Calculated properties

Calculations on Ga2GeO5 (C2/c) with PBEsol yield a bulk modulus B of 164 GPa.